DFT results

Compound	Space group	Method	Result
Rb2BaP2O6	C2/m	r2SCAN meta-GGA	electron density of states mass 0.73 m_e; effective density of conduction states at 300 K 1.6e+19 per cm³; distance to the next conduction band 0.85 eV; hole mass 1.9 m_e; hole density of states mass 2.9 m_e; effective density of valence states at 300 K 1.2e+20 per cm³
ScHfCoCu	F$\bar{4}$3m, cubic	r2SCAN meta-GGA	log moment slope with log volume 1.82; hydrostatic bulk modulus 121 GPa